DFT results

PBEsol+D3 run on monoclinic Al2Se3 (Cc, no. 9), Sb replacing Se (site 1 of 3), dopant: Sb, 5.56% (remark: doubtful) finished: net spin magnetization integrated over the cell = 0.333 Bohr magnetons, largest atomic spin magnetic moment = 0.284 Bohr magnetons
DFT (LDA) run on orthorhombic Ga4SnSiO10 (Amm2, no. 38), N replacing O (site 2 of 6), dopant: N, 10% finished: net spin magnetization integrated over the cell = 1 Bohr magnetons, largest atomic spin magnetic moment = 0.280 Bohr magnetons
DFT-r2SCAN run on CrOCl (Pmmn), neutral O vacancy, 24-atom cell finished: net spin magnetization integrated over the cell = 24 Bohr magnetons, largest atomic spin magnetic moment = 2.954 Bohr magnetons
DFT-HSE06 run on TiVO4 (Cmmm), neutral V-on-Ti antisite, 24-atom cell finished: net spin magnetization integrated over the cell = 5 Bohr magnetons, largest atomic spin magnetic moment = 0.817 Bohr magnetons
DFT-PBE run on α-CuInSe2, neutral Cu on the In site, simulation box of 32 atoms (remark: doubtful) finished: net spin magnetization integrated over the cell = 0.411 Bohr magnetons, largest atomic spin magnetic moment = 0.040 Bohr magnetons
DFT (LDA) run on rhombohedral MgZnO2 (R3m, no. 160), Li replacing Mg, +0.8% (0001) biaxial strain ({111} of the parent cubic lattice), 25% Li-doped (remark: doubtful: the moment doesn't fit the electron count, so bands are partly filled on this k-mesh) finished: net spin magnetization integrated over the cell = 0.642 Bohr magnetons, largest atomic spin magnetic moment = 0.116 Bohr magnetons
PBE+D3(BJ) run on InAl4Sb5 (P1), neutral Sb vacancy (site 3 of 5), 30-atom cell (remark: doubtful: the moment doesn't fit the electron count, so bands are partly filled on this k-mesh) finished: net spin magnetization integrated over the cell = 0.778 Bohr magnetons, largest atomic spin magnetic moment = 0.059 Bohr magnetons
PBE+U run on trigonal ScCu2InO4 (P-3m1, no. 164), Mg replacing Cu, dopant: Mg, 12.5% (remark: doubtful) finished: net spin magnetization integrated over the cell = 0.125 Bohr magnetons, largest atomic spin magnetic moment = 0.009 Bohr magnetons
vdW-DF run on monoclinic HfSi3O8 (C2/m, no. 12), N replacing O (site 1 of 3), dopant: N, 12.5% finished: net spin magnetization integrated over the cell = 1 Bohr magnetons, largest atomic spin magnetic moment = 0.846 Bohr magnetons
DFT-PBEsol run on ZnN2H4Se (P21), Cu substituting for Zn, 1 in 4 (remark: doubtful) finished: net spin magnetization integrated over the cell = 0.333 Bohr magnetons, largest atomic spin magnetic moment = 0.151 Bohr magnetons
WC run on HfTiO4 (I-4m2), V substituting for Ti, 1 in 5 finished: net spin magnetization integrated over the cell = 1 Bohr magnetons, largest atomic spin magnetic moment = 0.849 Bohr magnetons
DFT-HSE06 run on Hf2ZrS5Se (P3m1), As substituting for S (site 4 of 5), 1 in 20 (remark: doubtful) finished: net spin magnetization integrated over the cell = 0.000 Bohr magnetons, largest atomic spin magnetic moment = 0.000 Bohr magnetons
DFT-r2SCAN run on TiSn4S10, Cl replacing S (site 1 of 5) in a sheet, dopant: Cl, 5% (remark: doubtful) finished: net spin magnetization integrated over the cell = 0.335 Bohr magnetons, largest atomic spin magnetic moment = 0.163 Bohr magnetons
DFT (LDA) run on trigonal SnSi5 (P31m, no. 157), neutral Si monovacancy (site 5 of 5), simulation box of 36 atoms (remark: doubtful) finished: net spin magnetization integrated over the cell = 0.239 Bohr magnetons, largest atomic spin magnetic moment = 0.069 Bohr magnetons
B3LYP run on trigonal GeSi2 (P3m1, no. 156), As replacing Si (next to 3 Ge and 1 Si), site fraction 1/16 (remark: doubtful) finished: net spin magnetization integrated over the cell = 0.500 Bohr magnetons, largest atomic spin magnetic moment = 0.006 Bohr magnetons
DFT (LDA) run on 2H graphite (C), neutral vacancy (site 2 of 2), simulation box of 36 atoms (remark: doubtful: the moment doesn't fit the electron count, so bands are partly filled on this k-mesh) finished: net spin magnetization integrated over the cell = 0.744 Bohr magnetons, largest atomic spin magnetic moment = 0.167 Bohr magnetons